Simulation summary

With scalar-relativistic ωB97M-V, we obtain for an isolated Ge⁰–I⁰ atom pair (lowest-energy electronic solution found, head-on encounter, energy as E_CM) (remark: not checked against measurements) a r_min at 1000 eV of 0.661 Å and a r_min at 3000 eV of 0.4679 Å.
With scalar-relativistic ωB97M-V, we obtain for an isolated K⁰–Xe⁰ atom pair (lowest-energy electronic solution found, head-on encounter, energy as E_CM) (remark: not checked against measurements) a r_min at 1000 eV of 0.607 Å and a r_min at 3000 eV of 0.413 Å.
Calculations on an isolated W⁰–Re⁰ atom pair (lowest-energy electronic solution found, head-on encounter, energy as E_CM) with scalar-relativistic r²SCAN (remark: not checked against measurements) yield a r_min at 300 eV of 0.979 Å, a r_min at 1000 eV of 0.758 Å and a r_min at 3000 eV of 0.578 Å.
With scalar-relativistic PBE0, we obtain for an isolated Tc⁰–Ir⁰ atom pair (lowest-energy electronic solution found, head-on encounter, energy as E_CM) (remark: not checked against measurements) a r_min at 300 eV of 0.953 Å, a r_min at 1000 eV of 0.726 Å and a r_min at 3000 eV of 0.533 Å.